DFT results

C12H11ClN4O2Pd [C2/m] | r2SCAN+rVV10 shifted to the HSE06 gap | calculated onset above band gap: 0.01 eV | onset of direct absorption at 10 per μm: 2.45 eV | direct absorption at 589 nm: 0.00 per μm | efficiency of an ideal solar cell 0.5 μm thick by direct absorption: 11.3 %
KYbBi [P4/nmm, tetragonal] | r2SCAN+rVV10 shifted to the HSE06 gap | calculated onset above band gap: 0.11 eV | onset of direct absorption at 10 per μm: 1.78 eV | direct absorption at 589 nm: 15 per μm | efficiency of an ideal solar cell 0.5 μm thick by direct absorption: 30.1 %
PbMnPtO6 [P-31c, trigonal] | r2SCAN shifted to the HSE06 gap | calculated onset above band gap: 0.10 eV | onset of direct absorption at 10 per μm: 1.55 eV | direct absorption at 589 nm: 24 per μm | efficiency of an ideal solar cell 0.5 μm thick by direct absorption: 29.3 %
Hf3Au4Sn4 [I-42m, tetragonal] | r2SCAN shifted to the HSE06 gap | calculated onset above band gap: 0.76 eV | onset of direct absorption at 10 per μm: 1.63 eV | direct absorption at 589 nm: 63 per μm | efficiency of an ideal solar cell 0.5 μm thick by direct absorption: 9.2 %
In2GaAs3 [I-4m2, tetragonal] | r2SCAN+rVV10 shifted to the HSE06 gap | calculated onset above band gap: 0.11 eV | onset of direct absorption at 10 per μm: 2.16 eV | direct absorption at 589 nm: 9.1 per μm | efficiency of an ideal solar cell 0.5 μm thick by direct absorption: 17.0 %
LiCaAcSe3 [P21/m] | r2SCAN+rVV10 shifted to the HSE06 gap | calculated onset above band gap: 0.77 eV | onset of direct absorption at 10 per μm: 3.68 eV | direct absorption at 589 nm: 0.00 per μm | efficiency of an ideal solar cell 0.5 μm thick by direct absorption: 5.0 %
Pb4Te3S [P4/mmm, tetragonal] | r2SCAN+rVV10 shifted to the HSE06 gap | calculated onset above band gap: 0.54 eV | onset of direct absorption at 10 per μm: 1.64 eV | direct absorption at 589 nm: 50 per μm | efficiency of an ideal solar cell 0.5 μm thick by direct absorption: 12.1 %
AgBiSCl2 [Cmcm, orthorhombic] | r2SCAN shifted to the HSE06 gap | calculated onset above band gap: 0.70 eV | onset of direct absorption at 10 per μm: 3.29 eV | direct absorption at 589 nm: 0.082 per μm | efficiency of an ideal solar cell 0.5 μm thick by direct absorption: 9.3 %
Bi2CuAlS5 [Cmc21, orthorhombic] | r2SCAN shifted to the HSE06 gap | calculated onset above band gap: 0.23 eV | onset of direct absorption at 10 per μm: 2.69 eV | direct absorption at 589 nm: 1.3 per μm | efficiency of an ideal solar cell 0.5 μm thick by direct absorption: 22.0 %
Li2NpTe3 [C2/m, monoclinic] | r2SCAN+rVV10 shifted to the HSE06 gap | calculated onset above band gap: 0.12 eV | onset of direct absorption at 10 per μm: 1.69 eV | direct absorption at 589 nm: 27 per μm | efficiency of an ideal solar cell 0.5 μm thick by direct absorption: 28.8 %
hexagonal lithium zinc antimonide | r2SCAN shifted to the HSE06 gap | calculated onset above band gap: 0.51 eV | onset of direct absorption at 10 per μm: 2.21 eV | direct absorption at 589 nm: 9.1 per μm | efficiency of an ideal solar cell 0.5 μm thick by direct absorption: 19.8 %
K3FeAs2O6 [P-3m1, trigonal] | r2SCAN+U shifted to the HSE06 gap | calculated onset above band gap: 0.23 eV | onset of direct absorption at 10 per μm: 3.27 eV | direct absorption at 589 nm: 0.00 per μm | efficiency of an ideal solar cell 0.5 μm thick by direct absorption: 6.7 %